Computed values

PBE0@PBE gives the (010) surface of InGaAlAs3 (Imm2) (4.1 Å film) an electron affinity χ of 3.17 eV.
DFT-PBE predicts that the (11-20) facet of scandium silver sulfide (ScAgS2) (R3m, no. 160) (slab thickness = 3.7 Å) has an electron affinity χ of 3.88 eV.